Simulation summary

1. amorphous InGaZnO4 of low density (4.75 g/cm³), Zn atom (neighbours O at 1.88, 1.89, 1.96 and 2.26 Å; nearest metal Ga at 2.83 Å; 3.77 Å from the defect) at interstitial H (charge +1; as a hydroxyl; nearest metals Ga at 2.2 Å, Zn at 2.3 Å, Zn at 2.4 Å, In at 3.1 Å and Ga at 3.1 Å): r2SCAN ΔSCF (remark: not checked against measurements; a learned potential made the glass; includes a lasting rearrangement of the glass; without the cell's charged background, about 0.2 eV higher per unit of positive charge) core-level Zn 2p binding-energy shift (relative to its element's mean in the defect-free film) 0.40 eV